{"formula": "CrRu4Al3", "sg": "P4/mmm, no. 123", "xc": "r²SCAN+SOC", "anisotropy constant K [MJ/m³]": 1.36, "magnetocrystalline energy [meV per magnetic atom]": 0.90}